{"formula": "ScVO3", "sg": "Pnma", "case": "(001) surface, 5.0 Å film", "xc": "HSE06", "net moment [μB/atom]": 0.40}
{"formula": "WCo", "sg": "R-3m", "case": "(10-10) surface, 6.2 Å film", "xc": "PBEsol", "remark": "doubtful: the cells may be in different spin or electronic states, so their differences needn't come from the stated change", "net moment [μB/atom]": 0.14}
{"formula": "Pd2Ni", "sg": "Immm, no. 71", "xc": "WC", "net moment [μB/atom]": 0.49}
{"formula": "HfWTi2O8", "case": "(100) thin film, ~10 Å slab cut parallel to the {100} planes of the tetragonal parent structure", "xc": "r2SCAN", "remark": "doubtful: the cell isn't fully relaxed", "net moment [μB/atom]": 0.16}